We ran HSE06 on Pd incorporated on the Ga sublattice (Pd_Ga) in ordered Ga0.75Al0.25P in P-43m (alloy with ordered site occupancies) and found that its Pd–P nearest-neighbour bond length for charge +1 is 2.31 Å, its off-center displacement of Pd (charge state +1) is 0.27 Å, its Pd–P nearest-neighbour bond length for charge -2 is 2.35 Å, its off-center displacement of Pd (charge state -2) is 0.02 Å, its Pd–P nearest-neighbour bond length for charge -3 is 2.33 Å and its off-center displacement of Pd (charge state -3) is 0.01 Å.